- BiSc2SbSe2Te4, sheet: PBE energy of mixing from BiSb3Se2Te4 and BiSc3Se2Te4 as such sheets 4.861 meV/atom